compound	case	theory	remark	result
one Sc atom on free-standing monolayer 1H-MoSe2 with two neighbouring empty Se columns	at the transition state for passing through	r2SCAN+rVV10	-	energy required to deform the sheet 1.98 eV
single Ar atom on free-standing monolayer 1H-MoS2 with two S vacancies, one per face, as close together as possible	translocation transition state	r2SCAN+rVV10	bonds of the sheet break open; new bonds form within the sheet	host-sheet strain energy E_strain 4.60 eV; total spin moment M_s 0.00 Bohr magnetons; m_opp,max within the PAW sphere 0.46 Bohr magnetons; maximum atomic magnetic moment, absolute value integrated over the PAW sphere 0.46 Bohr magnetons
one Mn atom on free-standing pristine monolayer 1H-WSe2, at 2% biaxial tension	saddle-point geometry for through-sheet diffusion	r2SCAN+rVV10	-	energy required to deform the sheet 2.92 eV
free-standing defect-free h-BN monolayer with one Ta adatom, at 4% biaxial tensile strain	saddle-point geometry for through-sheet diffusion	r2SCAN+rVV10	-	energy required to deform the sheet 11.45 eV
1T-TiS2 monolayer, free-standing, with one top-side S point vacancy and one W atom	saddle-point geometry for through-sheet diffusion	r2SCAN+rVV10	a lower path may be missing	energy required to deform the sheet 3.86 eV